First-principles data

| formula | space group | system | method | remark | surface energy σ [J/m2] |
|---|---|---|---|---|---|
| ordered K0.5Na1.5Al2Te3 | C2/m, #12 | (0 0 1)-oriented surface | r2SCAN+rVV10 | - | 0.44 |
| scandium(II) oxide (ScO) | Pmmn, #59 | (0 1 0)-oriented surface | DFT (PBEsol) | - | 1.10 |
| ZnZr2N | P63/mmc, #194 | (20-21)-oriented surface | r2SCAN meta-GGA | - | 1.63 |
| dicesium carbonate (Cs2CO3) | P21/c, #14 | (1 1 -1)-oriented surface | r2SCAN+rVV10 | - | 0.34 |
| GaCu2BS4 | I-4, #82 | (1 2 1)-oriented surface | r2SCAN meta-GGA | may be polar | 0.73 |
| Pd5CeAs | R-3, #148 | (10-11)-oriented surface | r2SCAN meta-GGA | - | 1.33 |
| Y3BiS6 | P21/m | (10-1) surface | r2SCAN meta-GGA | - | 0.47 |
| lithium tetrathioantimonate (Li3SbS4) | Pmn21, #31 | (0 1 0)-oriented surface | r2SCAN meta-GGA | - | 0.25 |
| ScInS3 | C2/m | (10-1) surface | r2SCAN meta-GGA | - | 0.48 |
| Al2Pd2La | P4/nmm, #129 | (1 1 3)-oriented surface | r2SCAN meta-GGA | - | 1.31 |
| C4S2F12 | P21/c | (11-2) surface | r2SCAN+rVV10 | - | 0.14 |
| Zr2IrAl3 | P63/mmc | (10-10) surface | r2SCAN meta-GGA | - | 1.70 |
| In3Nd5Ca | P-62m, #189 | (10-10)-oriented surface | r2SCAN meta-GGA | - | 0.89 |
| SnIn8Zn7P8S8 | P1, #1 | (-3 4 1)-oriented surface | r2SCAN meta-GGA | - | 0.55 |
| PKU-5 (Al4B6O15) | - | (3-1-21) surface | r2SCAN meta-GGA | - | 1.05 |
| In4LaBa3 | P4/mmm, #123 | (1 1 1)-oriented surface | DFT (PBEsol) | - | 0.61 |
| In2HgCu2S5 | Cm, #8 | (0 0 1)-oriented surface | r2SCAN+rVV10 | - | 0.61 |
| Ta3B2 | P4/mbm, #127 | (2 1 1)-oriented surface | r2SCAN meta-GGA | - | 3.44 |
| Al15Mg2Ba2 | R-3m, #166 | (11-23)-oriented surface | r2SCAN+rVV10 | - | 0.90 |
| Zn4Hg4Mg7GeS16 | I-4, #82 | (0 0 1)-oriented surface | r2SCAN meta-GGA | - | 0.50 |
| RhCuTe4 | P21/c, #14 | (2 0 -1)-oriented surface | r2SCAN meta-GGA | - | 0.45 |
| C15 W2Zr | - | (1 0 0)-oriented surface | DFT (PBEsol) | - | 3.38 |
| HgCuAgGeTe4 | I-4, #82 | (1 1 0)-oriented surface | r2SCAN meta-GGA | - | 0.35 |
| AlFe8Sc3 | R3m, #160 | (01-12)-oriented surface | r2SCAN meta-GGA | - | 2.18 |
| BiIn3Te3 | Cm | (11-3) surface | r2SCAN+rVV10 | - | 0.43 |
| Zn18Mg17SrSe18S18 | P3m1, #156 | (11-20)-oriented surface | r2SCAN meta-GGA | - | 0.50 |
| NbCs10AsS8Cl4 | Imm2, #44 | (1 1 0)-oriented surface | r2SCAN meta-GGA | - | 0.19 |
| Sc2Au2Tl | P4/mbm | (201) surface | r2SCAN+rVV10 | - | 1.32 |
| L12 AuPd3 | - | (1 1 0)-oriented surface | r2SCAN meta-GGA | - | 1.64 |
| Ir3Si2 | P-3m1, #164 | (11-20)-oriented surface | r2SCAN meta-GGA | - | 2.33 |
| cobalt distannide (CoSn2) | I4/mcm, #140 | (1 1 0)-oriented surface | r2SCAN meta-GGA | - | 0.74 |
| Nb3Zn3C | Fd-3m | (100) surface | r2SCAN meta-GGA | - | 2.53 |